Simulation summary

At the r2SCAN+rVV10 level, Al2TiS4 in Pnma shows a largest local moment of 1.38 μ_B, a saturation magnetization of 0.00 T and a magnetic energy difference ΔE = E_other − EFM (lowest-energy other order) of -39 meV per magnetic atom. According to r2SCAN+U+rVV10, K4AgCuSiF12 in Immm has a largest local moment of 0.72 μ_B and a saturation magnetization of 0.00 T. At the optB86b-vdW level, Cu5BeTe8Cl8 in Ibam (remark: the magnetic order is undecided) shows a largest local moment of 0.38 μ_B and a saturation magnetization of 0.02 T. At the r2SCAN meta-GGA level, CrRuAl3 in P4mm shows a largest local moment of 3.26 μ_B, a saturation magnetization of 0.00 T, an unsigned degree of spin polarisation at EF of 0.00 % and a magnetic energy difference ΔE = E_other − EFM (lowest-energy other order) of -143 meV per magnetic atom.